Simulation summary

Q: What does r2SCAN give for the (110) surface of Nb2FeB2 in P4/mbm (ending in Nb over 2 Fe and, on the other side, ending in B over Nb2B2)?
A: The mean surface energy is 3.35 J/m² and the mean tensile surface stress averaged over directions is 3.1 N/m.

Q: What does r2SCAN give for T′-PdLa2O4(101) in I4/mmm, No. 139 (outermost layer PdO, subsurface O and, on the other side, outermost layer O, subsurface La)?
A: The mean surface energy is 1.05 J/m² and the mean tensile surface stress averaged over directions is 1.2 N/m.

Q: What does r2SCAN give for the (010) surface of perovskite YTiO3 in Pnma (ending in O over Ti and, on the other side, ending in YO over O)?
A: The mean surface energy is 1.60 J/m² and the mean tensile surface stress averaged over directions is 1.1 N/m.

Q: What does r2SCAN give for InRu2Y6(101) in Immm, No. 71 (outermost layer In, subsurface Ru and, on the other side, outermost layer Ru, subsurface Y)?
A: The mean surface energy is 1.12 J/m² and the mean tensile surface stress averaged over directions is 0.6 N/m.

Task: estimate the r2SCAN result for Rh6ScP4(10-10) in P-6, No. 174 (outermost layer Rh, subsurface P and, on the other side, outermost layer Rh, subsurface Rh and P).
Answer: mean surface energy 1.57 J/m² and mean tensile surface stress averaged over directions 1.3 N/m

Task: estimate the r2SCAN result for C14 Laves phase Fe2Nb(0001) in P63/mmc, No. 194 (outermost layer Nb, subsurface Fe and, on the other side, outermost layer 3 Fe, subsurface Nb).
Answer: mean surface energy 2.66 J/m² and mean tensile surface stress averaged over directions 1.4 N/m

Q: What does r2SCAN give for the (100) surface of HfTi3C4 in Pm-3m (ending in Ti2C2 over HfTiC2 and, on the other side, ending in HfTiC2 over Ti2C2)?
A: The mean surface energy is 1.75 J/m² and the mean tensile surface stress averaged over directions is 3.4 N/m.

Task: estimate the r2SCAN result for the (001) surface of NbCuGa2 in P4/mmm (ending in NbCu over 2 Ga and, on the other side, ending in 2 Ga over NbCu).
Answer: mean surface energy 2.31 J/m² and mean tensile surface stress averaged over directions 2.5 N/m

Task: estimate the r2SCAN result for RhNi4Nb(111) in F-43m, No. 216 (outermost layer 3 Ni, subsurface Rh and, on the other side, outermost layer Nb, subsurface Ni).
Answer: mean surface energy 2.51 J/m² and mean tensile surface stress averaged over directions 2.2 N/m

Q: What does r2SCAN give for Be12Nb(100) in I4/mmm, No. 139 (outermost layer NbBe4, subsurface Be and, on the other side, outermost layer Be, subsurface Be and 4 Be)?
A: The mean surface energy is 2.52 J/m² and the mean tensile surface stress averaged over directions is 1.6 N/m.

Q: What does r2SCAN give for Cr2CuS4(111) in Fd-3m, No. 227 (outermost layer Cr, subsurface Cu and, on the other side, outermost layer Cu, subsurface 3 S)?
A: The mean surface energy is 0.98 J/m² and the mean tensile surface stress averaged over directions is -0.6 N/m.

Task: estimate the r2SCAN result for CdHgMg2S4(001) in I-42m, No. 121 (outermost layer a half-occupied layer of HgCd, subsurface 2 S).
Answer: mean surface energy 0.67 J/m², filled surface states above valence top 0.36 eV and mean tensile surface stress averaged over directions 0.1 N/m

Task: estimate the r2SCAN result for HfMg6S8(100) in Fm-3m, No. 225 (outermost layer Mg4S4, subsurface Mg2HfS4 and, on the other side, outermost layer Mg2HfS4, subsurface Mg4S4).
Answer: mean surface energy 0.50 J/m² and mean tensile surface stress averaged over directions 1.3 N/m

Task: estimate the r2SCAN result for Cr3InMn2Se8(01-15) in R-3m, No. 166 (outermost layer Mn, subsurface 2 Se and, on the other side, outermost layer Se, subsurface Se, Mn, InCr2 and Se).
Answer: mean surface energy 0.57 J/m² and mean tensile surface stress averaged over directions 0.8 N/m

Task: estimate the r2SCAN result for CuFeMnGe2(101) in Pmma, No. 51 (outermost layer Ge, subsurface MnCu and, on the other side, outermost layer Ge, subsurface Fe).
Answer: mean surface energy 1.27 J/m² and mean tensile surface stress averaged over directions 1.4 N/m

Task: estimate the r2SCAN result for Ti4P3(110) in I-43d, No. 220 (outermost layer P, subsurface TiP and, on the other side, outermost layer TiP, subsurface 2 Ti).
Answer: mean surface energy 1.79 J/m² and mean tensile surface stress averaged over directions 1.2 N/m